First-principles data

Within PET-OMat-S (machine-learned potential), LuFeSi [#129] (remark: without LO-TO splitting) is found to have a highest phonon wavenumber at q = 0 (without LO–TO splitting) of 381 1/cm.
Within HSE, Rb2LiAsF6 [#225] (-3.6% strain along [001], no Poisson relaxation) is found to have a calculated direct band gap of 6.320 eV, a directional harmonic mean hole mass ⟨1/mh*⟩⁻¹ of 2.252 m_0, an energy difference ΔE with respect to the unstrained lattice of 3.627 meV/atom and a uniaxial stress σ (positive in tension) of -2.368 GPa.
Within GGA-PBEsol, LaCu3Al2 [P6/mmm] (on the lattice of LaAg3Al2) is found to have a density of electronic states g(E) within roughly 0.2 eV on either side of the Fermi level of 0.545 states/eV per atom.
AlGa3P2As2 [#8] was studied in r²SCAN, where its shortest bond length from Al to its first coordination sphere equals 2.389 Å and its longest Al bond length in the first coordination shell equals 2.453 Å.